Task: estimate the r2SCAN+rVV10 result for the ligand transfer O* + BF3 → O-BF2* + F*, which hands F to a top Hf atom (originally bonded to 5 O) on bare amorphous HfO2 (1.19 nm² cell) (remark: one patch of a glass that a learned potential made).
Answer: d(F–Hf) of the new bond in the product 1.91 Å and d(B–O) of the new bond in the product 1.35 Å